{"formula": "V_O defect in amorphous In-Ga-Zn oxide, In/Ga/Zn = 3/1/1", "case": "Fermi level at the conduction band minimum, against ½O2", "xc": "r²SCAN", "remark": "a learned potential made the glass; not checked against measurements", "std. dev. over samples of E_f at the most stable site, charge +2 [eV]": 0.33, "std. dev. over samples of E_f at the most stable site, charge 0 [eV]": 0.17}
{"formula": "an O vacancy in amorphous In-Zn oxide (In:Zn = 1:5)", "case": "Fermi level at the conduction band minimum, against ½O2", "xc": "HSE06 (relaxed in HSE06)", "remark": "a learned potential made the glass; not checked against measurements", "std. dev. over samples of E_f at the most stable site, charge +2 [eV]": 0.24, "std. dev. over samples of E_f at the most stable site, charge 0 [eV]": 0.23}